Formula, Case, Method, Remark, Result
a-HfO2 slab with 6.7 surface OH per nm², "reaction [C2H2N3]* + Hf(NMe2)4 → NMe2* + [C2H2N3]Hf(NMe2)3* (Hf(NMe2)4 = tetrakis(dimethylamido)hafnium) at a full inhibitor layer of 1,2,4-triazole (bound by triazole + OH* → C2H2N3* + H2O; 4.2 per nm²), 1.19 nm² periodic slab model", rev-vdW-DF2//r2SCAN+rVV10, not checked against measurements; an unconfirmed saddle; one patch of a glass that a learned potential made, TS energy relative to separated reactants 0.14 eV; activation energy Ea referenced to the adsorbed state 1.26 eV
a-SiO2 slab with 4.1 surface OH per nm², "reaction [C4H7O2]* + Ru(EtCp)2 → EtCp* + [C4H7O2]Ru(EtCp) (Ru(EtCp)2 = bis(ethylcyclopentadienyl)ruthenium) at a full inhibitor layer of butanoic acid (bound by nPrCOOH + OH* → C4H7O2* + H2O; 3.4 per nm²), less one molecule per cell,, 1.45 nm² periodic slab model", ωB97M-V//r2SCAN+rVV10, "not checked against measurements; from a constrained structure, not a true saddle; one patch of a glass that a learned potential made; the slab has a lower form", TS energy relative to separated reactants 3.12 eV; activation energy Ea referenced to the adsorbed state 4.03 eV
clean TiN(100) surface, "reaction MoF6 → MoF5* + F* at a full inhibitor layer of 3-hexyne (bound by hexyne → C6H9* + ½ H2; 2.8 per nm²), less one molecule per cell,, 1.78 nm² periodic slab model", optB88-vdW//r2SCAN+rVV10, not checked against measurements; an unconfirmed saddle; its electronic state is in doubt, "TS energy relative to separated reactants -3.95 eV; activation energy Ea referenced to the adsorbed state 0.43 eV; shift of the transition-state energy by the inhibitor, inhibited less uninhibited surface, each at its best site 0.01 eV"
a-Al2O3 slab with 7.2 surface OH per nm², "reaction [C6H5S]* + Mo(CO)6 → [C6H5S]Mo(CO)5* + CO at a full inhibitor layer of benzenethiol (bound by PhSH + OH* → C6H5S* + H2O; 2.7 per nm²), 1.11 nm² periodic slab model", rev-vdW-DF2//r2SCAN+rVV10, "not checked against measurements; from a constrained structure, not a true saddle; one patch of a glass that a learned potential made; the slab has a lower form", TS energy relative to separated reactants 0.57 eV; activation energy Ea referenced to the adsorbed state 1.32 eV
pristine Ru(0001), "reaction Ru(dmbd)(CO)3 → C9H9O3Ru* + H* (by C-H scission; Ru(dmbd)(CO)3 = tricarbonyl(2,3-dimethylbutadiene)ruthenium) at a full inhibitor layer of butanal (bound by butanal → C4H7O* + ½ H2; 3.8 per nm²), 1.57 nm² periodic slab model", optB88-vdW//r2SCAN+rVV10, "not checked against measurements; an unconfirmed saddle; the inhibitors move aside, over an unknown barrier", "TS energy relative to separated reactants 0.84 eV; activation energy Ea referenced to the adsorbed state 1.59 eV; shift of the transition-state energy by the inhibitor, inhibited less uninhibited surface, each at its best site 3.71 eV"
"hydroxylated (-111) surface of monoclinic ZrO2, with 4.5 bridging OH groups per nm²", "reaction O-H* + Hf(NMe2)4 → O-Hf(NMe2)3* + HNMe2 (Hf(NMe2)4 = tetrakis(dimethylamido)hafnium) at a full inhibitor layer of butylphosphonic acid (bound by BuPO3H2 + OH* → PC4H10O3* + H2O; 4.5 per nm²), less one molecule per cell,, 1.33 nm² periodic slab model", ωB97M-V//r2SCAN+rVV10, not checked against measurements; a higher saddle may lie on the way; an unconfirmed saddle; the reference layer relaxed to a lower form, "TS energy relative to separated reactants 0.72 eV; activation energy Ea referenced to the adsorbed state 1.64 eV; shift of the transition-state energy by the inhibitor, inhibited less uninhibited surface, each at its best site 3.36 eV"
a-Ta2O5 slab with 4.7 surface OH per nm², "reaction [C2H5O]* + HfCl4 → Cl* + [C2H5O]HfCl3 at a full inhibitor layer of ethanol (bound by EtOH + OH* → C2H5O* + H2O; 4.7 per nm²), 1.27 nm² periodic slab model", r2SCAN+rVV10, "not checked against measurements; from a constrained structure, not a true saddle; one patch of a glass that a learned potential made; the products lie above the transition state; the slab has a lower form; the top may be a constrained point on the way into the layer", TS energy relative to separated reactants -0.34 eV
a-C:H with 36 at.% H (modeled as C96H54), "reaction C=C + H2O → C(OH)-CH of one molecule with one C=C bond, at one 1.35 Å bond picked for a low transition state, with the attacked C bonded to 3 C, and the double bond's other C to 3 C at angles of 109° and 115° to the bond", r2SCAN on r2SCAN+rVV10 geometries, "barely checked against measurements; the glass is a bond-switching model; probably about 0.2 eV too low, to judge by coupled cluster on molecules", energy of the activated complex relative to the free gas and the bare glass 1.88 eV; reaction barrier measured from the molecule's most stable state beside the bond 1.89 eV